| Crystal | Symmetry | Case | Method | Theoretical band gap [eV] |
|---|---|---|---|---|
| LuInI6 | C2 | sheet, 2 layers | rev-vdW-DF2 | 1.5 |